DFT results

Q: What does Stillinger-Weber (force field) give for Hg4Se3Te in Pmm2, orthorhombic?
A: The lowest optical phonon at the zone centre (negative if imaginary) is 41.89 cm⁻¹.

Q: What does PBEsol+DMFT give for Ti2InB2 in Cmmm, orthorhombic?
A: The largest lasting moment of a d shell in the paramagnet is 0.082 μB, the largest instantaneous moment of a d shell is 1.595 μB and the mass enhancement of the quasiparticles is 1.128.

Task: estimate the PBEsol result for ZrMoN in P4/nmm, tetragonal (at 12 GPa) (remark: without LO-TO splitting).
Answer: highest zone-center phonon 607 cm⁻¹

Q: What does PET-MAD-S 1.6 (machine-learned potential) give for Fr2SbIBr4 in I4mm, tetragonal?
A: The volume is 43 Å³ per atom.

Q: What does HSE06 give for Pt2Cu2AsPS4 in Cm?
A: The volume is 17 Å³ per atom.

Task: estimate the r2SCAN result for hexagonal tungsten carbide in P-6m2, hexagonal (+4.5% shear strain between [0001] and [11-20]).
Answer: lowest optical phonon at the zone centre (negative if imaginary) 525.7 cm⁻¹

Task: estimate the GW (G0W0 from r2SCAN) result for CdHg3Zn4Se8 in P3m1.
Answer: calculated smallest direct gap 0.523 eV

Q: What does r2SCAN give for In2GaAl2P5 in I-4m2 (+2.25% shear strain between [110] and [001])?
A: The static dielectric constant is 11.

Q: What does HSE06 give for EuIrGe2 in R-3m?
A: The density of states within about 0.2 eV of the Fermi level is 0.463 states/eV per atom, the spin polarisation near the Fermi level is 14.14 %, the largest spin moment on one atom is 6.886 μB, the Poisson's ratio (Hill average) is 0.323, the longitudinal speed of sound in a polycrystal is 3.664 km/s and the transverse speed of sound in a polycrystal is 1.872 km/s.

Task: estimate the rVV10 result for CaMgAsCl in R-3m, rhombohedral.
Answer: lowest optical phonon at the zone centre (negative if imaginary) 72.83 cm⁻¹

Q: What does SevenNet-0 (machine-learned potential) give for BaSr2CaO4 in P4/mmm, tetragonal?
A: The bulk modulus is 83 GPa.

Q: What does r2SCAN give for AuSn2 in Pnnm, orthorhombic (+4.5% biaxial strain in the (010) plane)?
A: The lowest optical phonon at the zone centre (negative if imaginary) is 39.87 cm⁻¹.

Task: estimate the HSE06 result for Nb2RuNi in P4/mmm, tetragonal.
Answer: elastic Debye temperature 328.6 K

Task: estimate the vdW-DF2 result for palmierite-type Ba3Nb2O8 in R-3m, rhombohedral.
Answer: formation energy -3.3 eV per atom

Task: estimate the HSE06 result for Mn2CoZn in P4mm, tetragonal.
Answer: lowest optical phonon at the zone centre (negative if imaginary) 145.1 cm⁻¹

Task: estimate the r2SCAN result for LaZnAl in Imma, orthorhombic.
Answer: volume 22 Å³ per atom

Task: estimate the r2SCAN result for CdZn3Se4 in R3m (remark: doubtful).
Answer: lattice thermal conductivity along the c axis at 300 K 5.019 W/(m K)

Q: What does r2SCAN give for stannite Cu2ZnGeTe4 (+1.5% uniaxial strain along [100], other dimensions held) (remark: without LO-TO splitting)?
A: The highest zone-center phonon is 218 cm⁻¹.

Q: What does BEEF-vdW give for Co2NiAl3 in C2/m, monoclinic?
A: The density of states within about 0.2 eV of the Fermi level is 0.485 states/eV per atom.

Task: estimate the LDA result for CdMgSSe in R3m, rhombohedral (+1.5% biaxial strain in the (0001) plane).
Answer: energy relative to the unstrained cell 3.307 meV/atom and mean in-plane stress, positive in tension 1.441 GPa

Q: What does PBEsol give for rubidium lithium molybdate in I-4, tetragonal?
A: The shear modulus (Hill average) is 10.72 GPa, the Young's modulus (Hill average) is 27.46 GPa, the elastic constant C11 is 48.60 GPa, the elastic constant C12 is 12.48 GPa and the elastic constant C13 is 13.34 GPa.

Q: What does HISS+SOC give for TiAl4 in I4/m, tetragonal?
A: The density of states within about 0.2 eV of the Fermi level is 0.381 states/eV per atom.

Task: estimate the r2SCAN result for CdZn3Se2Te2 in P3m1, trigonal.
Answer: hole mass (harmonic mean over directions) 0.299 m_e

Task: estimate the r2SCAN result for Li2SrO2 in P-3m1, trigonal.
Answer: electron effective mass 0.74 electron masses

Task: estimate the PBEsol result for RhCu2In in P4/mmm.
Answer: bulk modulus 166 GPa

Q: What does r2SCAN give for Ti3FeRh2 in P4/mmm, tetragonal?
A: The density of states within about 0.4 eV of the Fermi level is 0.812 states/eV per atom.

Q: What does PET-MAD-S 1.6 (machine-learned potential) give for NbVWSi6 in Fmm2, orthorhombic?
A: The shear modulus (Hill average) is 150.9 GPa, the Young's modulus (Hill average) is 352.0 GPa, the Poisson's ratio (Hill average) is 0.166, the longitudinal speed of sound in a polycrystal is 7.439 km/s, the transverse speed of sound in a polycrystal is 4.707 km/s and the elastic Debye temperature is 648.4 K.

Task: estimate the HSE06 result for CdScAsS in R3m.
Answer: calculated band gap 2.2 eV

Q: What does rVV10 give for Ti2Sn3S7Se3 in P3m1, trigonal?
A: The lattice constant a is 3.679 Å, the lattice constant c is 29.54 Å, the density is 4.380 g/cm³, the mean distance to the nearest neighbour is 2.581 Å, the shortest distance from S to its first shell of neighbours is 2.466 Å and the longest distance from S to its first shell of neighbours is 2.610 Å.

Task: estimate the PET-MAD-S 1.6 (machine-learned potential) result for BeZnSi2P4 in I-4, tetragonal.
Answer: lowest optical phonon at the zone centre (negative if imaginary) 140.8 cm⁻¹, mean lattice thermal conductivity at 300 K 41.09 W/(m K), lattice thermal conductivity across the c axis at 300 K 42.95 W/(m K), lattice thermal conductivity along the c axis at 300 K 37.37 W/(m K) and mean lattice thermal conductivity at 300 K with a single isotope of each element 43.93 W/(m K)

Task: estimate the PBEsol result for Zn3C in R-3m, rhombohedral.
Answer: formation energy 0.8 eV per atom

Q: What does WC give for KAlSbH in R3m, rhombohedral (-2% biaxial strain in the (0001) plane)?
A: The energy relative to the unstrained cell is 5.510 meV/atom and the mean in-plane stress, positive in tension is -1.812 GPa.